DFT-PBEsol gives a 6-atom W cluster on TiN(111) terminated by a complete NH layer at the positions of the next N layer (unreacted with the surface) (remark: the same calculation in r2SCAN+rVV10 missed its lab check; a larger cell may hold a lower, longer shape; rests on an intact structure that is metastable against reacting with the surface; an idealized termination) an energy of the heaped or upright form less the flat-lying form of -5.27 eV.
B2GP-PLYP-D3(BJ)//ωB97X-D3(BJ) predicts that gaseous NbS2⁻ (triplet, anion of: niobium disulfide) (remark: the singlet is spin-contaminated, so the true gap is probably about twice this) has a triplet-to-singlet electronic energy change of 0.09 eV.
r2SCAN+rVV10 predicts that the etch step (*O)SiF3 + HF(g) + HF(g) → *OH + HF(g) + SiF4(g) (HF breaking the last Si-O back bond, with a second HF as the proton's relay; once the site has reacted with 1 HF) on amorphous SiO2 with a surface F coverage of 4.1 nm⁻² (at the Si that starts bonded to F at 1.56, F at 1.57, F at 1.57 and O at 1.61 Å, whose 1.61 Å bond breaks, 1.45 nm² cell) (remark: not checked against measurements; one patch of a glass that a learned potential made; one site of one small amorphous model; the surface is metastable, as it has a lower form) has a simultaneous adsorption energy of both reactant molecules (below zero when bound) of -0.85 eV, a ΔE (separated reactants → separated products) of -0.20 eV, a reaction energy from separated reactants to separated products at the most favorable site found of -0.26 eV, a reaction energy ΔEr (free reactants to adsorbed products, desorption excluded) of -1.00 eV and an energy change on desorption of both gaseous product molecules of 0.80 eV.
CCSD(T)//ωB97X-D3(BJ) gives the gas-phase dissociative electron attachment e⁻ + TeH(NEtMe) → TeH + NEtMe⁻ (remark: not checked against measurements) a minimum energy thermochemically required for the reaction at 0 K of 1.06 eV.
DD-r2SCAN gives the C_{i}-O_{i} complex in Si (net spin 1 μB at charge +1 and 0 μB at charge 0) (remark: such values missed their lab check) a PL band width W(0 K) for electron capture by the +1 state of 0.14 eV and a 0 K emission peak width (FWHM) for capture of a VBM hole by the 0 charge state of 0.14 eV.
RPBE ΔSCF on r2SCAN+rVV10 geometries gives a surface Ru atom (bonded to H, 6 Al and 4 Ru, and to P of the adsorbate; 0.1 Å above the adsorbate-free surface's top heavy atom; one of 2 alike) beside reacted PH3 (split into HP (on Ru) and 2 × H (on Ru)) on clean RuAl(110) (coverage 1.00 per nm²) (remark: its lab check passed, but had no case like this; other products may be lower) an EB(Ru 3d5/2) − EB(substrate Ru 3d5/2) of 0.52 eV.
r2SCAN+rVV10 gives wurtzite ZnO:Sn with 4.17% cation-site substitution and 4.17% of cation sites vacant for charge compensation (stress-free, one quasi-random Zn44Sn2O48 cell) a Bader charge of Zn (average) of 1.29 e, a Bader charge of Sn (average) of 2.43 e and a Bader charge of O (average) of -1.29 e.
r2SCAN+rVV10 predicts that cubic rocksalt (B1) AlN with 16.7% chromium substitution on the cation sublattice (stress-free, one quasi-random Al40Cr8N48 cell) (remark: this method missed its lab check; an electronic state is unsure) has a ΔE vs. wurtzite (B4) of 29.1 meV per formula unit.
ωB97M-V//ωB97X-D3(BJ) predicts that gaseous Ti(MeCp)F2 (name: difluoro(methylcyclopentadienyl)titanium) (remark: not checked against measurements) has an adiabatic ionization energy of 7.67 eV.
scalar-relativistic CCSD(T) predicts that an isolated pair of neutral B and Sn atoms (lowest electronic state found, relative to the separate atoms) (remark: not checked against measurements) has a pair interaction energy at an interatomic distance of 1.5 Å of 3.980 eV, a pair interaction energy at an interatomic distance of 1.6 Å of 1.582 eV, a pair interaction energy at an interatomic distance of 1.8 Å of -1.004 eV and a pair interaction energy at an interatomic distance of 2 Å of -2.219 eV.
LAK on r2SCAN geometries gives an O atom (bonded to 2 In and 1 Ga; 3.38 Å from the defect) at interstitial H (charge -1; as a hydroxyl; nearest metals In at 2.6 Å, Ga at 2.7 Å, In at 2.8 Å, In at 2.9 Å and In at 2.9 Å) in amorphous In-Ga-Zn oxide (In:Ga:Zn = 2:2:1) (remark: such values missed their lab check; a learned potential made the glass; the structure isn't a minimum in HSE06; metals trap two of the electrons, and in HSE06 such forms are almost never as stable as charge +1; includes a lasting rearrangement of the glass) a ¹⁷O C_Q of 4.11 MHz.
B3LYP-D4/C-PCM gives the aqueous oxidation of the Si-C bond of Si(OSiH3)3-CH3 (a cluster model of a low-k organosilicate) by HO2⁻ (3 further explicit waters, etchant at 1 mol/L, multistep oxidation) (remark: this method missed its lab check) a Gibbs free energy increase at 25 °C between the two points that define the ωB97M-V barrier of 102.3 kJ mol⁻¹.